DFT results

hafnium zirconate (Pc), vacancy–tungsten defect pair (V_O–W_Hf), polar orthorhombic phase, Hf and Zr in alternate (001) planes, charge +1, spin 1/2, on the O site with 2 Hf and 2 Zr at a mean 2.19 Å, about C1 symmetry, nucleus: Zr with 6 O at 2.03 to 2.34 Å, 3.35 Å from the atom with the most spin
functional: DD-PBE0 on HSE06 geometries
remark: not checked against measurements; the sign means little, as η is near 1
quadrupole interaction constant eQV_zz/h for zirconium-91: -28.2 MHz

monoclinic ZrO2 (P21/c), Mo on Zr's site, charge 0, spin 1, about C1 symmetry, nucleus: Zr with 7 O at 2.06 to 2.26 Å, 3.45 Å from the atom with the most spin
functional: PBEsol on HSE06 geometries
remark: not checked against measurements
quadrupole interaction constant eQV_zz/h for zirconium-91: -22.0 MHz